First-principles data

As4 Ba1 Mg4 Sr1 (C2/m) by HSE12 -> computed band gap 2.0 eV